DFT results

Task: estimate the DFT (PBE) result for the (100) surface plane of ordered Ga0.4Al0.6P0.4As0.6 (No. 44) (6.0 Å thin film).
Answer: surface energy per unit area 0.77 J/m2

Task: estimate the DFT-LDA result for the (11-20) surface of InBAs2 (R3m) (5.7 Å film) (remark: doubtful: it includes the strain energy of another functional's geometry).
Answer: surface energy per unit area 0.35 J/m2